Computed values

When the (11-20) surface of Ca3CoScO6 (R-3c) (no spin) is calculated with r²SCAN, the surface energy per unit area is 1.16 J/m2.
We ran r²SCAN on the (10-12) surface of ZrTi2 (P6/mmm) and found that its surface energy per unit area is 1.93 J/m2.
We ran r²SCAN on a (100) slab of Hg (Pm-3m) and found that its surface energy per unit area is 0.25 J/m2.
In the lab, Sn (I41/amd) shows a mean surface energy of 0.68 J/m² (polycrystal). When a (0001) slab of simple hexagonal Sn is calculated with r²SCAN, the surface energy per unit area is 0.48 J/m2.
We ran r²SCAN on a (102) slab of chalcopyrite MgGeP2 and found that its surface energy per unit area is 0.84 J/m2.
We ran r²SCAN+rVV10 on the (001) surface of P (C2/m) and found that its surface energy per unit area is 0.14 J/m2.
We ran r²SCAN+rVV10 on a (102) slab of As1 Cu3 Te4 (I-42m) and found that its surface energy per unit area is 0.44 J/m2.
We ran r²SCAN+rVV10 on a (110) slab of brownmillerite-type Ca2Al2O5 and found that its surface energy per unit area is 1.72 J/m2.
We ran r²SCAN on a (001) slab of Ca3 Ga8 Zn3 (Immm) and found that its surface energy per unit area is 0.84 J/m2.
We ran r²SCAN on a (001) slab of Al1 C2 Nb4 (Cmcm) and found that its surface energy per unit area is 2.37 J/m2.
When a (331) slab of half-Heusler TiCoSb (no spin) is calculated with r²SCAN (remark: may be polar), the surface energy per unit area is 2.08 J/m2.
We ran r²SCAN on a (100) slab of O8 Pb2 Ti3 (C2/m) and found that its surface energy per unit area is 0.14 J/m2.